r2SCAN gives a pair made of a Zr dopant on an Al site and a Zr dopant on an Al site in alpha-aluminium oxide (in the q = 0 charge state) (remark: such values missed their lab check, which had only other elements; the ground state's spin is unsure) a mean initial-state Al 2p binding energy shift of 5 atoms at 3.0 Å from the defect centre, relative to the pristine crystal of -0.01 eV.